DFT results

Compound	Space group	Theory	Result
monoclinic HfZr₅C₄	C2/m	DFT-r2SCAN	Hf-5d N(E_F) per eV per Hf atom 0.21; Zr-4d N(E_F) per eV per Zr atom 0.66; C-2p N(E_F) per eV per C atom 0.097
tetragonal Ba₂RhPd₃As₄	P4̄m2	DFT-r2SCAN	Ba-5d N(E_F) per eV per Ba atom 0.42; Rh-4d N(E_F) per eV per Rh atom 1.11; Pd-4d N(E_F) per eV per Pd atom 0.37; As-4s N(E_F) per eV per As atom 0.048; As-4p N(E_F) per eV per As atom 0.53
tetragonal La₅Au₃Al₁₇	I4mm	DFT-r2SCAN	La-5d N(E_F) per eV per La atom 0.39; La-4f N(E_F) per eV per La atom 0.10; Au-5d N(E_F) per eV per Au atom 0.042; Al-3p N(E_F) per eV per Al atom 0.17
orthorhombic LaMn₆Ge₆	Amm2	DFT-r2SCAN	La-5d N(E_F) per eV per La atom 0.49; La-4f N(E_F) per eV per La atom 0.061; Mn-3d N(E_F) per eV per Mn atom 0.43; Ge-4s N(E_F) per eV per Ge atom 0.028; Ge-4p N(E_F) per eV per Ge atom 0.16